Simulation summary

DFT-PBEsol run on silicon(IV) oxide (SiO₂) (space group P2₁) finished: min. optical phonon freq. at Γ (imag. as negative) = 37.43 cm^-1, average ε_∞ = 2.226, n_∞ (orientational average) = 1.492 [measured: SiO2 (amorphous): electronic permittivity 2.15 (high-frequency dielectric constant); SiO2 (quartz, P3121): refractive index 1.544 (at 589 nm, birefringent)]